First-principles data

As2SO6 (P21212, #18), Ge_As center by DFT-HSE06 (remark: further charges may be stable) → transition level ε(+/−) measured from the VBM 1.87 eV, transition level ε(+/−) measured down from the CBM 3.92 eV
(105)-oriented Mn4CoAl5 surface (P4/mmm, #123), top layer Mn4CoAl5, then Mn4CoAl5 by DFT-r2SCAN → surface energy γ 1.73 J/m²
(110)-oriented ZnInGaSe4 surface (I-4, #82), top layer a half layer of InSe2, then Se, from the bulk band edges by DFT-HSE06 → conduction band minimum below the vacuum level 4.42 eV
low quartz (SiO2), C_Si–N_O complex by PBE0 (remark: the host may rearrange around C_Si–N_O(+1)) → transition level ε(+/0) measured from the VBM 2.54 eV